a free-standing (111) film of 5 cation layers cut from polar orthorhombic (Pca21) ZrO2, polar axis c, with 4 H2O taken up on each face per 46 Å² cell
functional: r2SCAN+rVV10
remark: not checked against measurements
mean Bader charge of H2O bound to no cations (at the polarization's negative face): -0.01 e